Computed values

| Crystal | Space group | Case | Theory | Remark | Result |
|---|---|---|---|---|---|
| Zn3Al2Te6 | R3 | neutral vacancy on the Te sublattice (VTe) (site 3 of 4), 33 atoms per supercell, pure elements as reference | PBEsol | - | E_form 2.43 eV |
| K2CuIrH6 | P-3m1 | (11-20) surface plane, 8.4 Å thin film | HSEsol | - | computed Eg^dir 2.576 eV |
| TaNb12Sb3 | Pmmm | - | PET-OMat-S (machine-learned potential) | - | bulk modulus 158 GPa |
| TaAu2Cu | P4/mmm | neutral O interstitial defect (O_i), 32 atoms per supercell, pure elements as reference | PBEsol | - | E_form -1.86 eV |
| Zr5C4 | R-3m | - | PET-OMAD-S (machine-learned potential) | - | lowest Γ-point phonon frequency excluding acoustic modes (imaginary reported as negative) 69.37 cm-1 |
| Ta4Mo2Zn3Ga | Amm2 | - | r²SCAN | - | ΔHf -0.04 eV per atom |
| LaRu2GeSi | I4mm | neutral Ge on the Si site (GeSi), 25 atoms per supercell, pure elements as reference | r2SCAN+SOC | doubtful: it includes the strain energy of another functional's geometry | E_form 0.53 eV |
| Al6P3AsSb2 | Pm | neutral P on the Al site (PAl) (site 5 of 6), 24-atom simulation cell | r²SCAN | - | average displacement of first-nearest-neighbor atoms away from the defect site 0.039 Å; maximum atomic displacement in the host lattice 0.109 Å |
| Nb3WS8 | R-3m | - | rev-vdW-DF2 | - | density of states within about 0.4 eV of the Fermi energy 0.499 states/eV per atom; E_mix (ref. NbS2 and WS2, both R-3m) 4.785 meV/atom |
| SrB2S4 | Cc | Bi replacing S (BiS) (site 2 of 4), 1 out of 24 | HISS | doubtful: the cell isn't fully relaxed | computed widest gap in the density of states around EF 1.914 eV; computed HOMO-LUMO energy gap ΔEHL 1.914 eV; total spin moment per cell 1 μ_B; maximum local spin moment 0.196 μ_B |
| YPtAg | Cmcm | (0 1 0) surface plane, 4.8 Å thin film | BEEF-vdW | - | vacuum work function 2.86 eV |
| Hf3Zr3Nb2N8 | C2/m | neutral N vacancy (site 3 of 4), 48-atom cell | r²SCAN | - | average displacement of first-nearest-neighbor atoms away from the defect site 0.038 Å; maximum atomic displacement in the host lattice 0.127 Å |
| FeCr2S4 | C2/m | - | LDA | - | density of states within about 0.2 eV of the Fermi energy 0.681 states/eV per atom |
| Ga5Al2As7 | I-4m2 | neutral vacancy on the As sublattice (VAs) (site 1 of 4), 28 atoms per supercell, pure elements as reference | PET-OMAD-S (machine-learned potential) | - | E_form 2.61 eV |
| Y5ScSb6 | C2/m | neutral vacancy on the Y sublattice (VY) (site 1 of 3), 36 atoms per supercell, pure elements as reference | r²SCAN | - | E_form 5.20 eV |
| Ba2TbSbO6 | Fm-3m, cubic | In dopant on a Tb site, on 1 of 4 sublattice sites | r2SCANh | doubtful | computed widest gap in the density of states around EF 2.275 eV |
| LiNbO3-type MgTiO3 | R3c | Bi substituting for Ti, 1 in 8 | HSE06 | doubtful: it includes the strain energy of another functional's geometry | substitution energy 8.28 eV |
| Mo2Sb3 | C2/m | - | PET-MAD-S 1.6 (machine-learned potential) | - | ΔHf 0.04 eV per atom |
| Ba2AuO2I | R-3m | (11-20) surface, 4.3 Å film | revTPSS | doubtful: it includes the strain energy of another functional's geometry | γ_surf 0.36 J/m² |
| Cd5BeS3Te3 | Cm | - | PBEsol | - | median photon energy hν for optical transitions 4.531 eV |
| TaNb2Mn3 | P4/mmm | neutral Nb on the Ta site (NbTa), 24 atoms per supercell, pure elements as reference | MS1 | doubtful: it includes the strain energy of another functional's geometry | E_form 0.26 eV |
| Co3Si | Cmcm | (0 1 0) surface plane, 3.7 Å thin film | PBEsol+DMFT | - | largest lasting magnetic moment of any d shell in the paramagnetic regime 1.639 μ_B; maximum short-time (τ = 0) d-shell moment 1.865 μ_B |
| InGa6P7 | P1 | Zn replacing Ga (ZnGa) (site 2 of 3), 1 out of 12 | WC | doubtful: it includes the strain energy of another functional's geometry | substitution energy 0.83 eV |
| Ti3Cu2Ga | P4/mmm | (1 1 0) surface plane, 7.9 Å thin film | mBEEF | doubtful: it includes the strain energy of another functional's geometry | γ_surf 1.76 J/m² |
| CaCoGa4 | Pmma | neutral Ga on the Ca site (GaCa), 24 atoms per supercell, pure elements as reference | HSE06 | doubtful: it includes the strain energy of another functional's geometry | E_form 2.03 eV |
| Ni2CuAl5 | R3m | (11-20) surface, 4.2 Å film | HSE06 | - | computed Eg 0.00 eV |
| ordered In0.6Ga0.4P | C2 | (1 0 0) surface plane, 4.5 Å thin film | PET-OMat-S+D3(BJ) (machine-learned potential) | - | γ_surf 1.10 J/m² |
| SrCu2O3 | Cmmm | Ta replacing Sr (TaSr), 1 out of 6 | PBEsol | - | substitution energy 0.96 eV |
| WVO4 | Pmn21 | (1 0 0) surface plane, 4.2 Å thin film | r²SCAN | - | mean nearest-neighbour distance 1.818 Å; film thickness t from the outermost nuclear positions 5.895 Å; min. internuclear distance 1.702 Å |
| RuIrCu | P4/nmm | (101) surface, 10.4 Å film | r2SCAN+D3(BJ)-ATM | - | γ_surf 2.94 J/m² |
| CsAgPbF6 | P312 | neutral Li interstitial defect (Li_i), 27-atom simulation cell | HSE06 | - | computed widest gap in the density of states around EF 1.260 eV; computed HOMO-LUMO energy gap ΔEHL 1.260 eV; maximum local spin moment 0.230 μ_B |
| Mn2Ga3 | P4/m | (100) surface, 9.0 Å film | PBEsol | - | vacuum work function 4.44 eV |